1. ScInAl2O6 (space group No. 164): HSE06 formation energy -2.94 eV/atom
2. SrAg2PbS4 (space group No. 121): HSE06 formation energy -0.61 eV/atom
3. TaNbRuCu (space group No. 10): r2SCAN formation energy -0.09 eV/atom
4. Ca4Ag3AuP4 (space group Imm2): PBEsol formation energy -0.82 eV/atom
5. NaBaTeF (space group No. 129): PBEsol formation energy -2.25 eV/atom
6. HfMoS4 (space group No. 160): MS0 (remark: doubtful: it includes the strain energy of another functional's geometry) formation energy -1.05 eV/atom
7. Ni5Pd (space group No. 155): SevenNet-l3i5 (machine-learned potential) formation energy 0.03 eV/atom
8. TiSn2 (space group I4/mmm): r2SCAN formation energy -0.08 eV/atom